an adatom of Ga on free-standing monolayer 2H-WS2; DFT-HSE06 (remark: such sites, shapes and spins missed their lab check); perpendicular height of the Ga atom above the sheet's outermost atomic plane for q = -1 2.07 angstrom; net Bader charge of Ga in the -1 charge state 0.51 e